First-principles data

shorted thin-film capacitor of wurtzite-structured ZnO(0001) with Hf-terminated HfN(111) as top and bottom electrodes, 8 cation layers thick, rock-salt HfN strained to match the film, single domain; r2SCAN+rVV10 (remark: not checked against measurements; an interface reacted; a band edge is near the Fermi level in r2SCAN+rVV10, so carriers may spill into the film); normalized out-of-plane polarization P/P$_{bulk}$ in the middle of the film 100 %
indium zinc oxide (amorphous, 5 In per 1 Zn), In atom (bonded to 6 O; 3.89 Å from the defect) at an O vacancy holding one H (charge +1; as H on metal; the missing O was bonded to 3 In; nearest metals In at 1.9 Å, In at 2.0 Å, In at 2.1 Å, In at 3.6 Å and In at 3.7 Å); r2SCAN (remark: not checked against measurements; a learned potential made the glass; without the cell's charged background, about 0.2 eV higher per unit of positive charge; with the core hole its sign may differ); In 1s binding energy shift without final-state effects, relative to the In average in the defect-free film -0.15 eV; In 1s binding energy shift in the initial-state approximation, relative to the same atom without the defect -0.05 eV
O-deficient site (V_O) with added N close to the a-Al$_2$O$_3$/a-InGa$_3$Zn$_2$O$_8$ interface, 0.7 Å from interface 1 on the amorphous Al$_2$O$_3$ side; HSE06 (remark: one site in one model; this method missed its lab check); isotropic 14N hyperfine splitting constant of the atom bearing the most spin density, in the +4 charge state 46.4 MHz
AlN(0001), with NH2 on three in four of the top Al atoms and NH3 on the rest, after adsorbing 8.0 HCl per nm², 1.00 nm² cell; r2SCAN+rVV10 (remark: the polar slab has an unscreened field); mean Bader charge (added Cl held by hydrogen bonds alone) -0.79 e
OH-terminated β-Ga$_2$O$_3$(010) with 5.8 terminal and 5.8 bridging hydroxyls per nm², C atom (in C4H10GaO3; bonded to 2 H, C and Ga; C-C 1.54 Å, C-Ga 1.97 Å) of the adsorbed product of the step O-GaEt2* + O3 → O-GaEt(CH2CH2-OOOH)* (earlier: GaEt3 binds at O-H and loses Et as C2H6), areal coverage of 0.73 per square nanometer; r2SCAN ΔSCF on r2SCAN+rVV10 geometries (remark: not checked against measurements; the product may have lower forms); C 1s CLS relative to C bonded to 2 H, C and Ga in gas-phase TEGa -0.94 eV; initial-state C 1s core-level binding-energy shift relative to C bonded to 2 H, C and Ga in GaEt3(g) 0.18 eV; final-state (screening) part of the C 1s shift (relative to C bonded to 2 H, C and Ga in gaseous GaEt3) -1.12 eV
reaction CH$_2$CH(CH$_2$)O* + O* → CH$_2$CH(CH)O* + OH* on the Pt(111) surface; optB88-vdW//rev-vdW-DF2 (remark: the same calculation in rev-vdW-DF2 missed its lab check); reaction barrier referenced to the separately adsorbed reactants 1.41 eV
indium zinc oxide (amorphous, 1 In per 2 Zn), O atom (bonded to 4 Zn; 3.85 Å from the defect) at interstitial H (charge -1; as a hydroxyl; nearest metals Zn at 2.2 Å, Zn at 2.4 Å, Zn at 2.5 Å, Zn at 2.5 Å and Zn at 2.6 Å); HSE06 on r2SCAN geometries (remark: such values missed their lab check; a learned potential made the glass; it may ionize in a larger cell; metals trap two of the electrons, and in HSE06 such forms are almost never as stable as charge +1; includes a lasting rearrangement of the glass); oxygen-17 quadrupolar coupling C_Q 1.77 MHz
reaction Ta(CH3O)N* + H* → TaN* + CH3OH* on N-terminated ε-TaN(10-11); harmonic transition-state theory on RPBE//rev-vdW-DF2 (remark: a much lower path may exist); lg(k$_f$/s⁻¹) at 200 °C, site-normalised, unit coverages -21.4; lg(k$_f$/s⁻¹) at 300 °C, site-normalised, unit coverages -15.5; lg(k$_f$/s⁻¹) at 400 °C, site-normalised, unit coverages -11.4; log10 of the reverse reaction rate per site in s⁻¹ at unit coverages and 300 °C 3.7
N2 O1 Si2 in #36, P$_{Si}$–P$_{Si}$ center, charge +1, spin 1/2, about C1 symmetry, nucleus: N with 1 P at 1.66 Å and 2 Si at 1.75 to 1.76 Å, 4.69 Å from the atom with the most spin; HSE06 (remark: this charge is never the stable one); smallest-magnitude principal value of the ¹⁴N hyperfine tensor 2.99 MHz; ¹⁴N HFC principal value A$_{ii}$ (second largest in magnitude) 3.04 MHz; ¹⁴N hyperfine A-tensor eigenvalue with the largest absolute value 6.90 MHz; core contribution to A$_{iso}$(¹⁴N) -1.16 MHz
bilayer SnS$_2$ in antiparallel alignment as it slides from the AbC AcB to the AbC BaC configuration, at 4 GPa vertical pressure, sites listed from the bottom up, capitals for anions; rev-vdW-DF2 (remark: not checked against measurements); max. interlayer shear stress 1168 MPa
reactant adduct in the vapor-phase protolysis step Mo(NH$_2$)$_3$Cl + NH$_3$ → Mo(NH$_2$)$_4$ + HCl, triplet electronic state; ωB97X-D3(BJ); r(Mo–Cl) of the scissile bond 2.34 Å; molybdenum-chlorine bond order from Mayer analysis for the bond that the reaction breaks 0.85; r(H–N) of the scissile bond 1.02 Å; hydrogen-nitrogen bond order from Mayer analysis for the bond that the reaction breaks 0.97; molybdenum–nitrogen distance for the bond that the reaction forms 2.32 Å; Mayer bond order of the Mo–N bond formed in the reaction 0.32
α-quartz SiO2(0001) with 9.7 geminal silanols per nm², etch step (*O)2SiF(OH) + HF(g) + NH3(g) → (*O)2SiF2 + H2O(g) + NH3(g) (HF replacing OH, with NH3 as the proton's relay), 1.44 nm² cell; transition-state theory on RPBE//r2SCAN+rVV10 (remark: r2SCAN+rVV10 missed its lab check on barriers; a higher saddle may lie on the way; a proton is already shared or passed in the adsorbed state; the saddle covers only a later part of the step; the saddle may be that of another motion; this method's largest rise lies between other states); log10 of the forward rate constant (s⁻¹) at 25 °C, starting from the adsorbed reactant 3.4; log10 of the forward rate constant (s⁻¹) at 250 °C, starting from the adsorbed reactant 8.1
ZrSiO4 in I41/amd, Mn on Si's site; r2SCAN; number of unpaired spins in charge state +2 1; number of unpaired spins in charge state +1 2; number of unpaired spins in charge state 0 3; number of unpaired spins in charge state -1 4; number of unpaired spins in charge state -2 5; on-site magnetic moment of Mn in the +2 charge state, integrated over the PAW sphere 1.01 Bohr magnetons
non-crystalline Y$_2$O$_3$, reaction Y-O + H2 → Y-H + H-O of one molecule with one Y-O bond, for cleavage of one 2.32 Å bond selected for a low transition-state energy, where the attacked Y has 6 O neighbors and the departing O has 3 Y neighbors, with angles of 96° and 131° to the bond at that O; r2SCAN+rVV10 (remark: this method missed its lab check on reaction energies; a learned potential made the glass; other bonds change too; the search is unsure in glasses with a metal); reaction free energy (25 °C, 1 bar of each gas) 0.62 eV; reaction free energy (400 °C, 1 bar of each gas) 1.13 eV; reaction free energy (900 °C, 1 bar of each gas) 1.82 eV
O vacancy near an interface of the HfO$_2$/SiO$_2$/Si(110) stack, Si(110)/a-SiO$_2$ interface 1, upper Si face, 1.2 Å inside the SiO$_2$, site with 2 nearest-neighbor Si; HSE06 (remark: one site in one model; a metastable level; not converged with the cell's size; this method missed its lab check); optical (vertical) transition level ε$_{opt}$(+2→+1) above the valence band edge of Si 0.45 eV; Franck-Condon shift in the final state of the +2 → +1 charge transition 0.25 eV; optical (vertical) transition level ε$_{opt}$(+1→+2) above the valence band edge of Si -0.07 eV; Franck-Condon shift in the final state of the +1 → +2 charge transition 0.27 eV; ΔQ between the relaxed geometries of charge states +2 and +1 2.8 amu^½ Å
reaction Ni(tmeda)Cl2* → Ni(tmeda)Cl* + Cl* on Al/Ni-terminated NiAl(110) precovered with 7.3 CH3 per nm², 1.64 nm² cell, tmeda: tetramethylethylenediamine; RPBE//rev-vdW-DF2 (remark: only an estimate, as no saddle converged; may be bound too weakly, as this method favours another spin; the reactant is unbound in this method, so this means little); transition-state energy relative to the adsorbed reactant 0.21 eV
gas-phase reaction MoH2Cp2 + Si(OH)(CH3)(OSiH3)2 → MoH(OSi(CH3)(OSiH3)2)Cp2 + H2, second reactant: a molecular model of a silanol beside a methyl; surface modeled: a low-k organosilicate; r2SCAN-D4//ωB97X-D3(BJ) (remark: not checked against measurements); ΔH‡ (298 K, singlet path, vs. separated reactants) 153.4 kJ/mol
the reaction TiCpCl3(g) + 1/2 Si2Cl6(g) + 7/2 H2(g) → TiSi(s) + CpH(g) + 6 HCl(g); RPBE//rev-vdW-DF2 (remark: this method missed its lab check, putting depositions too far uphill); ΔE$_{rxn}$ (electronic) 4.92 eV; Gibbs free energy change at 200 °C for gaseous reactants and products each at 1 bar 3.47 eV; Gibbs free energy change at 300 °C for gaseous reactants and products each at 1 bar 3.16 eV; Gibbs free energy change at 400 °C for gaseous reactants and products each at 1 bar 2.87 eV
gallium zinc oxide (amorphous, 1 Ga per 1 Zn), O atom (bonded to 2 Ga and 1 Zn; 2.83 Å from the defect) at an O vacancy holding one H (charge +1; as H on metal; the missing O was bonded to 2 Ga and 1 Zn; nearest metals Ga at 1.8 Å, Zn at 2.0 Å, Ga at 2.8 Å, Ga at 3.5 Å and Ga at 3.6 Å); HSE06 on r2SCAN geometries (remark: such values missed their lab check; a learned potential made the glass); oxygen-17 quadrupolar coupling C_Q 5.27 MHz
H$_2$ adsorbed on the Mo(321) surface precovered with 7.2 × 10^14 Cl atoms/cm², A = 1.11 nm²; rev-vdW-DF2 (remark: a rough estimate, and no saddle); E$_{barrier}$ for adlayer penetration, from the gas phase 0.26 eV
interstitial O near the interface of amorphous Al2O3 on amorphous In3GaZn2O8, 6.2 Å into the amorphous In3GaZn2O8 from interface 2, bonded to 1 In + 2 O at charge +2, bonded to 2 In + 1 Zn at charge -2; HSE06 (remark: one site in one model; this method missed its lab check); isotropic 17O hyperfine splitting constant of the atom bearing the most spin density, in the +1 charge state -55.5 MHz
Hf$_{0.5}$Zr$_{0.5}$O$_2$ in the tetragonal P42/nmc structure with Ho replacing 18.8% of the cations, charge-balanced by vacancies on 4.69% of the O sites, zero external stress, random alloy modelled by one Hf$_{13}$Zr$_{13}$Ho$_6$O$_{61}$ SQS; r2SCAN+rVV10 (remark: not checked against measurements; the tetragonal cell is distorted, and is tetragonal only on average; nearer to cubic than to tetragonal; 4f levels left out); calculated band gap (counting any defect levels) 4.39 eV
hexagonal La2O3 in P-3m1, Mn on La's site, charge -1, spin 5/2, about C3v symmetry, nucleus: O with 1 Mn at 2.15 Å and 3 La at 2.33 Å, 2.15 Å from the atom with the most spin; HSE06; ¹⁷O isotropic hyperfine coupling constant -7.42 MHz; anisotropic ¹⁷O hyperfine coupling constant b (A∥ = a + 2b) -1.16 MHz; eQV_zz/h at the ¹⁷O nucleus -1.72 MHz; η$_Q$ 0.00; atomic spin population (Voronoi partitioning) 0.072 electrons; net s-electron spin within the atom's projector augmented-wave sphere 0.004 electrons
hafnon (HfSiO$_4$), La$_{Hf}$–P$_{Si}$ center, charge -1, spin 1/2, about C1 symmetry, nucleus: O with 1 P at 1.68 Å and 2 Hf at 2.11 to 2.18 Å, 1.68 Å from the atom with the most spin; DD-PBE0 on HSE06 geometries (remark: this charge is never the stable one); ¹⁷O isotropic hyperfine coupling constant -130 MHz; anisotropic ¹⁷O hyperfine coupling constant b (A∥ = a + 2b) -25.2 MHz; eQV_zz/h at the ¹⁷O nucleus -4.33 MHz; atomic spin population (Voronoi partitioning) 0.159 electrons
vacant O site near the boundary between non-crystalline ZrO$_2$ and non-crystalline Al$_2$O$_3$, 0.6 Å from interface 1 on the amorphous ZrO$_2$ side; HISS (remark: one site in one model; the same calculation in HSE06 missed its lab check); defect level (+1/0) above E$_V$ of a-ZrO$_2$ 4.66 eV
diamond cubic Si, Te$_{Si}$–Zn$_{Si}$ center, charge +1, spin 1/2, about Cs symmetry, nucleus: Si with 4 Si at 2.36 to 2.37 Å, 3.8 Å from the atom with the most spin, mean of 2 alike; r2SCAN on HSE06 geometries (remark: probably depends on the cell's size); atomic spin population (Voronoi partitioning) 0.025 electrons
zinc-blende GaAs in #216, B$_{Ga}$–Cu$_{Ga}$ center, charge -2, Cs symmetry, local vibrational mode: the 2nd highest of 3; r2SCAN; kinetic energy distribution (KED) fraction for the B atom in the defect 0.94; modal KE fraction (As neighbour, 2.17 Å from defect B) 0.02; displacement angle θ relative to ⟨100⟩ (defect B) 15 degrees
elementary step cyclo[CH(SiI)CHCHCHCH]* → cyclo[CH(Si)CHCHCHCH]* + I* on ZrSi$_2$(021) with Si termination (lattice setting c < a < b); harmonic transition-state theory on rev-vdW-DF2 (remark: this method missed its lab check on barriers); log₁₀ of the forward rate constant k$_f$ (s⁻¹) at 200 °C 11.6; log₁₀ of the forward rate constant k$_f$ (s⁻¹) at 300 °C 12.1; log₁₀ of the forward rate constant k$_f$ (s⁻¹) at 400 °C 12.4; log10 of the reverse reaction rate per site in s⁻¹ at unit coverages and 300 °C 2.5
Tm-substituted m-phase Hf$_{0.5}$Zr$_{0.5}$O$_2$ (P21/c) with a Tm cation fraction of 12.5% and a compensating O-vacancy fraction of 3.12%, zero external stress, random alloy modelled by one Hf$_{14}$Zr$_{14}$Tm$_4$O$_{62}$ SQS; HSE06 (remark: not checked against measurements; 4f levels left out); calculated band gap (counting any defect levels) 5.18 eV
O diffusion along the coincidence interface of Ru(0001) with N-terminated WC-type TaN(0001), commensurate 16:13 interface supercell, rotated 13.9°, TaN strained 2.2%/2.2%; RPBE (remark: the same calculation in r2SCAN missed its lab check; an idealized interface); oxygen interstitial migration energy in the [2$\bar{1}$$\bar{1}$0] direction 1.11 eV; oxygen interstitial migration energy in the [01$\bar{1}$0] direction 1.11 eV
zinc-blende GaP in #216, Mg$_{Ga}$–H$_{i}$ center, defect charge 0, Cs point symmetry; HSE06 at r2SCAN's lattice (remark: the cell may be too small); d(H–P) at the defect (64-atom host supercell, 1 k-point) 1.411 Å; d(Mg–H) at the defect (64-atom host supercell, 1 k-point) 1.924 Å
transition structure for formation of Ta(CH$_3$O)$_4$Cl and SiH$_2$ClOCH$_3$ via gas-phase ligand exchange of Ta(CH$_3$O)$_5$ with SiH$_2$Cl$_2$, step 2 of 2 on the singlet surface; ωB97X-D3(BJ); absolute value of the imaginary frequency 105 cm-1; sum of Hirshfeld atomic charges Σq over the fragment from reactant 1 0.16 e